At the DFT (r2SCAN) level, F-43m AlAs with [Si_Al] = 1.4×10²¹ cm⁻³ (6.25% of Al sites) (periodic dopants in charge state q = 0, undoped lattice parameters from r2SCAN, w/o SOC) (remark: the same calculation in HSE06 missed its lab check) shows a computed change in the band gap on doping (between the host-like band edges) of -0.034 eV.

At the rev-vdW-DF2 level, the band of the bend of OH bonded to two Hf (the 2nd highest in wavenumber of 4 such; 2 modes per cell) at the reacting site after the step (O)2HfCl2* + H2O → (O)2HfCl(OH)* + HCl (earlier: HfCl4 binds at O-H and loses Cl as HCl, then the grafted group loses Cl as HCl to another O-H) on hydroxylated m-HfO2(-111) with 2.3 terminal and 2.3 bridging OH groups per nm² (cell area 1.3 nm²) (remark: not checked against measurements; the product may have lower forms) shows an infrared intensity (per cell, field normal to the surface) of 50 km/mol.

According to hybrid DFT (HSE06), an Al substitutional on Zr adjacent to interstitial H in monoclinic zirconium dioxide (charge +1, spin 1/2, about C1 symmetry, nucleus: Zr with 7 O at 2.02 to 2.33 Å, 2.14 Å from the atom with the most spin) (remark: a lower, rearranged state exists; the isotropic part lacks core polarization) has an axial ⁹¹Zr hyperfine coupling b (A∥ = a + 2b) of -0.55 MHz.

At the PBEsol ΔSCF on r2SCAN+rVV10 geometries level, an F atom (bonded to Nb; F-Nb 1.89 Å; one of 4 alike) of intact adsorbed NbF5 on bare Cu(111) slab (θ = 1.14 nm⁻²) (remark: its lab check passed, but had no case like this) shows a core-level F 1s binding energy (from the Fermi level, calibrated to one measured line) of 684.60 eV.

At the B3LYP-D4/C-PCM level, the aqueous cleavage of the Si-N bond of SiF3-N(SiH3)2 (a cluster model of silicon nitride) by F⁻ (no further explicit waters, etchant at 1 mol/L, associative path) (remark: this method missed its lab check; rough, as its top isn't a saddle; with so few waters the barrier may be far off; ωB97M-V's Si-N barriers are far below those from measured etch rates) shows a Gibbs energy rise at 25 °C (between the two points that set ωB97M-V's barrier) of 185.4 kJ/mol.

At the binary-encounter-Bethe (BEB) theory on G0W0 levels//ωB97X-D3(BJ) level, gaseous InMe3(C2H4) (name: (ethylene)trimethylindium) (remark: this method missed its lab check) shows a peak total electron-impact ionization cross section of 20.5 Å².

At the HISS level, an O vacancy near the interface of orthorhombic Hf0.5Zr0.5O2(100) on amorphous Al2O3 (5.9 Å into the orthorhombic Hf0.5Zr0.5O2 from interface 1, at a site bonded to 1 Hf + 2 Zr) (remark: one site in one model; shallow levels aren't counted; the defect moves or rebonds away from this site) shows a stable charge with the Fermi level at the VBM of orthorhombic Hf0.5Zr0.5O2 of 2 e and a stable charge with the Fermi level at the CBM of orthorhombic Hf0.5Zr0.5O2 of -2 e.

According to DFT (r2SCAN), Mg on Ga's site at the Ga core of the 30° Shockley partial in GaP (gallium phosphide) (space group F-43m) (Burgers vector 1/6⟨112⟩, line along ⟨110⟩, glide plane (111), core structure: glide set, with its core atoms paired along the line, one defect per 15.4 Å of line) (remark: not checked against measurements; includes the potential of a charged line, which depends on the cell) has a transition level above the bulk valence band (+1/-1, at the core) of 0.73 eV.

At the harmonic transition-state theory on RPBE//rev-vdW-DF2 level, the reaction AlH(CH3)2* → Al(CH3)2* + H* on Al/Ni-terminated NiAl(110) precovered with 7.5 Cl per nm² (0.94 nm² cell) (remark: the layer rearranges into a higher form than its reference, and a lower one may exist; the saddle has no imaginary mode on a rigid slab; the saddle is mainly another motion than the bond's breaking) shows a log10 of the forward rate constant in s⁻¹ (200 °C) of 11.4, a log10 of the forward rate constant in s⁻¹ (300 °C) of 11.7, a log10 of the forward rate constant in s⁻¹ (400 °C) of 11.8 and a log10 of the backward rate constant in s⁻¹ (300 °C, per site at unit coverages) of 9.6.

According to hybrid DFT (HSE06), In-vacancy defect near the interface between Al2O3 and In0.5Ga0.5As(110) (2.6 Å from interface 2 on the In0.5Ga0.5As side, lower In0.5Ga0.5As (110) abutting Al2O3, 4×As coordination) (remark: one site in one model; the defect moves or rebonds away from this site) has a net spin moment (charge state -1) of 0.00 μB and a shortest distance across the vacancy, As-As (charge state -1) of 3.42 Å.

At the DD-r2SCAN level, N on O's site next to a vacancy of In in bixbyite In2O3 (space group Ia-3) (on the In site with 6 O neighbours at a mean 2.19 Å, net spin 0 μB at charge +2 and 1 μB at charge +1) (remark: it has rearranged away from the named sites; one charge is never the lowest (negative U); such values missed their lab check) shows a relaxation energy (charge +2, from the geometry of charge +1) of 1.60 eV, a Huang Rhys factor (charge +2, from the geometry of charge +1) of 42, an effective phonon energy (charge +2, along the +2/+1 configuration coordinate) of 35 meV and an effective phonon energy (charge +1, along the +2/+1 configuration coordinate) of 38 meV.

According to HSE06 on r2SCAN geometries, a Zn atom (bonded to 4 O; 2.56 Å from the defect) at interstitial H (charge +1; as a hydroxyl; nearest metals Zn at 2.4 Å, Zn at 2.6 Å, Zn at 3.1 Å, Ga at 3.1 Å and Zn at 3.1 Å) in amorphous Ga-Zn-O with Ga:Zn = 1:5 (remark: such values missed their lab check; a learned potential made the glass) has a quadrupole coupling C_Q of ⁶⁷Zn of 17.5 MHz.